{"formula": "Ta3MoS7Se", "sg": "R3m", "case": "Vac_S⁰ (site 4 of 7), 36-atom simulation cell", "xc": "rev-vdW-DF2", "DOS within ~0.4 eV of EF [states/eV per atom]": 0.472}
{"formula": "Sb8Se3", "sg": "C2/m", "case": "S_Se (3-fold site), 1-in-9 replacement", "xc": "LDA", "DOS within ~0.4 eV of EF [states/eV per atom]": 0.177}
{"formula": "ZrAuIn2", "sg": "P4/mmm", "xc": "SOGGA", "DOS within ~0.4 eV of EF [states/eV per atom]": 0.408}
{"formula": "La2TiN2Te2", "sg": "I4/mmm", "xc": "PBEsol", "DOS within ~0.4 eV of EF [states/eV per atom]": 0.147}
{"formula": "Au2Ag7Sn3", "sg": "Amm2", "case": "Hg_Au, 1-in-6 replacement", "xc": "r2SCAN", "remark": "doubtful", "DOS within ~0.4 eV of EF [states/eV per atom]": 0.306}
{"formula": "Pt7Ag6", "sg": "R-3m", "case": "Ag_Pt⁰ (6-fold site), 52-atom simulation cell", "xc": "PBEsol", "DOS within ~0.4 eV of EF [states/eV per atom]": 0.524}
{"formula": "RhPt2Sn4", "sg": "C2/m", "xc": "r2SCAN", "DOS within ~0.4 eV of EF [states/eV per atom]": 0.341}
{"formula": "YMnCrSi2", "sg": "I-4m2", "case": "Vac_Cr⁰, 25-atom simulation cell", "xc": "HSE06", "DOS within ~0.4 eV of EF [states/eV per atom]": 0.267, "spin polarisation near the Fermi level [%]": 0.01, "total spin magnetic moment of the cell [Bohr magnetons]": 4.433, "maximum spin magnetic moment on a single atom [Bohr magnetons]": 3.898}
{"formula": "Y2ZnSb4", "sg": "P-4m2", "case": "Sn_Sb (site 3 of 3), 1-in-16 replacement", "xc": "LDA", "DOS within ~0.4 eV of EF [states/eV per atom]": 0.348}
{"formula": "Ca2Pd2Si", "sg": "Fdd2", "case": "Sc_Ca, 1-in-12 replacement", "xc": "PBEsol", "DOS within ~0.4 eV of EF [states/eV per atom]": 0.489}
{"formula": "ordered Hf0.5Ti0.5Mn2", "sg": "F-43m", "case": "Zr_Ti, 1-in-4 replacement", "xc": "r2SCAN", "remark": "doubtful", "DOS within ~0.4 eV of EF [states/eV per atom]": 0.843, "spin polarisation near the Fermi level [%]": 39.88, "total spin magnetic moment of the cell [Bohr magnetons]": 18.08, "maximum spin magnetic moment on a single atom [Bohr magnetons]": 1.747}
{"formula": "Nb6Al7", "sg": "R-3m", "case": "Co_Al (6-fold site), 1-in-28 replacement", "xc": "HSE03", "DOS within ~0.4 eV of EF [states/eV per atom]": 0.470}
{"formula": "CrPt2Al4", "sg": "C2/m", "case": "Ge_Al (11-fold site), 1-in-24 replacement", "xc": "r2SCAN", "DOS within ~0.4 eV of EF [states/eV per atom]": 0.172, "spin polarisation near the Fermi level [%]": -1.20, "total spin magnetic moment of the cell [Bohr magnetons]": 0.104, "maximum spin magnetic moment on a single atom [Bohr magnetons]": 3.298}
{"formula": "BaPd2Al9", "sg": "P6/mmm", "case": "Vac_Pd⁰, 24-atom simulation cell", "xc": "PBEsol", "DOS within ~0.4 eV of EF [states/eV per atom]": 0.344}
{"formula": "UOs2", "sg": "P6_3/mmc", "xc": "HSE06", "DOS within ~0.4 eV of EF [states/eV per atom]": 0.777}
{"formula": "Y6AuAg5", "sg": "P2/m", "case": "Ca_Y (14-fold site), 1-in-12 replacement", "xc": "PBEsol", "DOS within ~0.4 eV of EF [states/eV per atom]": 0.732}
{"formula": "LaPtAs", "sg": "P6_3/mmc", "xc": "OFR2", "DOS within ~0.4 eV of EF [states/eV per atom]": 0.347}
{"formula": "FeNi4", "sg": "R-3m", "xc": "PBEsol", "DOS within ~0.4 eV of EF [states/eV per atom]": 1.315, "spin polarisation near the Fermi level [%]": -50.12, "maximum spin magnetic moment on a single atom [Bohr magnetons]": 2.420}
{"formula": "TaNbSi3C5", "sg": "P3m1", "xc": "LDA", "DOS within ~0.4 eV of EF [states/eV per atom]": 0.340}
{"formula": "Co5Ge", "sg": "Cmmm", "case": "O_i⁰, 36-atom simulation cell", "xc": "r2SCAN+rVV10", "DOS within ~0.4 eV of EF [states/eV per atom]": 0.720, "spin polarisation near the Fermi level [%]": -58.92, "total spin magnetic moment of the cell [Bohr magnetons]": 51.06, "maximum spin magnetic moment on a single atom [Bohr magnetons]": 1.971}
{"formula": "Sn4As3S", "sg": "Cmmm", "xc": "optPBE-vdW", "DOS within ~0.4 eV of EF [states/eV per atom]": 0.433}
{"formula": "TiNbNi2Si4", "sg": "P4mm", "case": "Vac_Nb⁰, 32-atom simulation cell", "xc": "r2SCAN+rVV10", "DOS within ~0.4 eV of EF [states/eV per atom]": 0.587}
{"formula": "Ca2Cu3NiAs4", "sg": "P-4m2", "case": "Au_Cu (4-fold site), 1-in-12 replacement", "xc": "HSE03", "DOS within ~0.4 eV of EF [states/eV per atom]": 0.335}
{"formula": "Ba2MgAu4Si3", "sg": "P-4m2", "case": "neutral Mg-on-Si antisite (4-fold site), 40-atom cell", "xc": "HISS", "DOS within ~0.4 eV of EF [states/eV per atom]": 0.342}
{"formula": "Hf2CoSi2", "sg": "C2/m", "case": "Ge_Si (next to 3 Co, 5 Hf and 1 Si), 1-in-12 replacement", "xc": "PBEsol", "DOS within ~0.4 eV of EF [states/eV per atom]": 0.598}
{"formula": "Ta3Pd", "sg": "Pm-3n", "case": "Au_Pd, 1-in-8 replacement", "xc": "r2SCAN", "DOS within ~0.4 eV of EF [states/eV per atom]": 0.977}
{"formula": "Ba2Au", "sg": "I4/mcm", "case": "Vac_Ba⁰, 24-atom simulation cell", "xc": "r2SCAN", "DOS within ~0.4 eV of EF [states/eV per atom]": 0.892}
{"formula": "Mn2IrCo3Ga2", "sg": "P-4m2", "xc": "PBEsol", "DOS within ~0.4 eV of EF [states/eV per atom]": 0.619, "spin polarisation near the Fermi level [%]": 63.18, "maximum spin magnetic moment on a single atom [Bohr magnetons]": 2.784}
{"formula": "UFeSi", "sg": "Pnma", "case": "Zr substituting for U, 25% Zr", "xc": "PBEsol", "DOS within ~0.4 eV of EF [states/eV per atom]": 1.380, "spin polarisation near the Fermi level [%]": 12.53, "total spin magnetic moment of the cell [Bohr magnetons]": 1.271, "maximum spin magnetic moment on a single atom [Bohr magnetons]": 0.652}
{"formula": "Hf3Ti2Ge3", "sg": "P6_3/mcm", "case": "Pb_Ge, 1-in-12 replacement", "xc": "HSEsol", "DOS within ~0.4 eV of EF [states/eV per atom]": 0.394}
{"formula": "HfTi5N6", "sg": "P4/mmm", "case": "Ti_Hf⁰, 48-atom simulation cell", "xc": "r2SCAN+SOC", "DOS within ~0.4 eV of EF [states/eV per atom]": 0.417}
{"formula": "RhNiP", "sg": "P4/nmm", "xc": "r2SCAN+rVV10", "DOS within ~0.4 eV of EF [states/eV per atom]": 0.178}